Simulation summary

Compound  Space group  System  Functional  Density of states at the Fermi energy [states/eV per atom]  Energy relative to the unstrained structure [meV atom⁻¹]  Half-trace of the in-plane stress tensor (compression negative) [GPa]
Si4Ge3C  P-43m  +3% equibiaxial strain in (001), other strain components zero  GFN1-xTB (tight binding)  0.102  22.39  5.705